{"formula": "AgF2Na", "sg": "#194", "case": "Cd-for-Na substitution (Cd_Na), sublattice concentration 1/8", "xc": "HSE06 hybrid DFT", "computed widest DOS gap near the Fermi level EF [eV]": 2.856, "computed highest occupied to lowest unoccupied eigenvalue gap [eV]": 0.000}
{"formula": "Nb4IrPd3Si4", "sg": "Pm", "case": "Ga substituting for Si (site 4 of 4), 1 in 8", "xc": "DFT (PBEsol)", "N(E) within ~0.4 eV of EF [states/eV per atom]": 0.522}
{"formula": "In2NiRh4Zn", "sg": "#123", "xc": "r2SCAN meta-GGA", "a [angstrom]": 4.370, "unit cell dimension c [angstrom]": 6.166}
{"formula": "Ca2Rh", "sg": "#140", "case": "(101) facet, 4.6-Å-thick slab", "xc": "PET-OMat-S (machine-learned potential)", "surface energy [J m⁻²]": 0.59}